{"compound": "Sc6SnSe5", "space_group": "C2/m", "system": "neutral selenium vacancy defect (site 1 of 3), 36 atoms/cell", "method": "r2SCAN", "mean radial shift ⟨Δr⟩ of the defect's first neighbours (negative if inward) [Å]": 0.043, "maximum change in position of a host atom [Å]": 0.075}
{"compound": "Sr2Pt3AuAs4", "space_group": "P-4m2", "system": "neutral strontium-on-platinum antisite defect (4-fold site), 40 atoms/cell", "method": "r2SCAN", "mean radial shift ⟨Δr⟩ of the defect's first neighbours (negative if inward) [Å]": 0.270, "maximum change in position of a host atom [Å]": 0.276}
{"compound": "Sc3SnO", "space_group": "Pm-3m", "system": "neutral oxygen vacancy defect, 35 atoms/cell", "method": "r2SCAN", "mean radial shift ⟨Δr⟩ of the defect's first neighbours (negative if inward) [Å]": -0.002, "maximum change in position of a host atom [Å]": 0.032}
{"compound": "Ta2Nb3C2N3", "space_group": "P3m1", "system": "neutral Nb vacancy (site 2 of 3), 40-atom cell", "method": "r2SCAN", "mean radial shift ⟨Δr⟩ of the defect's first neighbours (negative if inward) [Å]": 0.114, "maximum change in position of a host atom [Å]": 0.158}